DFT results

crystal  symmetry  case  expt.  functional  remark  result
zinc blende MgSe  F-43m  aluminum on the magnesium site (Al_{Mg}), dopant: Al, 6.25%  -  DFT-PBEsol  -  lattice constant a 5.941 Å; mean distance from the doped site to its 4 nearest neighbours 2.453 Å; change in volume per atom 0.225 %
MgCu2  Fd-3m  neutral Mg vacancy, 24-atom cell, Mg-rich  -  DFT-r2SCAN  -  defect formation energy 1.61 eV
AsP3  R-3m  -  -  DFT (LDA)  -  energy of formation 0.00 eV per atom
MoSTe  R3m  sheet, 1 layer  -  rSCAN  doubtful  electron affinity 5.04 eV
SiO2  -  film, in (001) orientation,, approximately 9 Å thick, with Se on the outermost O sites  -  HSEsol  -  ionization potential 7.24 eV
2H-SnS2  P-3m1  sheet, 1 layer  SnS2 (P-3m1): band gap = 2.27 eV (monolayer)  HSE06@PBE  -  calculated band gap 2.38 eV
FeB-type TiSi  Pnma  neutral missing titanium atom (v_{Ti}), 32-atom host supercell  -  DFT-r2SCAN  -  density of states within about 0.4 eV of the Fermi level 0.456 states/eV per atom
HfZrN2  P-6m2  (11-20) surface, 6.3 Å film  -  DFT-PBE  -  work function 3.80 eV